{"compound": "tetragonal Y2Pt3ZnGa4", "space_group": "P-4m2, tetragonal", "system": "neutral point defect Vac_Y, 30-atom supercell", "method": "BEEF-vdW", "density of states within about 0.4 eV of the Fermi level [states/eV per atom]": 0.517}
{"compound": "tetragonal ScPdIn5", "space_group": "P4/mmm, tetragonal", "system": "neutral point defect Vac_Sc, 28-atom supercell", "method": "vdW-DF3-opt1", "density of states within about 0.4 eV of the Fermi level [states/eV per atom]": 0.378}